First-principles data

Within DFT (LDA), the (110) surface of CsVCl6 (F-43m) (14.2 Å film) is found to have a CBM depth below vacuum of 6.29 eV.

Neutral germanium on the zirconium site in TaZr2Ge2 (P4/mbm) (40-atom supercell, referenced to the pure elements) was studied in DFT-PBEsol, where its E_form equals 3.77 eV.